First-principles data

[rigid-ion Morse (force field)] ZnSiO₃ (zinc metasilicate) (C2/m) (remark: doubtful: it relaxed to a cell whose proportions differ from the given one's by over 8%): lowest optical phonon at the zone centre (negative if imaginary) = 101.2 cm⁻¹
[r²SCAN] SrNiRuGe2 (I-4m2), -3% biaxial strain in the (001) plane: lowest optical phonon at the zone centre (negative if imaginary) = 128.8 cm⁻¹
[GGA-PBEsol] NbNi₂ (Immm), (001) biaxial strain, ε = +2.4%: lowest optical phonon at the zone centre (negative if imaginary) = 155.8 cm⁻¹
[PET-OMat-S (machine-learned potential)] Mg2Zn2STe3 (Pm): lowest optical phonon at the zone centre (negative if imaginary) = 33.52 cm⁻¹
[GGA-PBEsol] HP3-silicon(IV) sulfide, +1.12% shear deformation between [110] and [001]: lowest optical phonon at the zone centre (negative if imaginary) = 114.5 cm⁻¹, mean electronic relative permittivity = 5.510, long-wavelength refractive index (mean over directions) = 2.347
[PET-OMAD-S (machine-learned potential)] chalcopyrite zinc tin antimonide, (001) biaxial strain, ε = +2.4%: lowest optical phonon at the zone centre (negative if imaginary) = 43.07 cm⁻¹
[PET-OMat-S (machine-learned potential)] Re3N (P-6m2): lowest optical phonon at the zone centre (negative if imaginary) = 119.2 cm⁻¹
[LDA] Al₄AsP₃ (P3m1): lowest optical phonon at the zone centre (negative if imaginary) = 66.44 cm⁻¹, mean electronic relative permittivity = 8.731, long-wavelength refractive index (mean over directions) = 2.955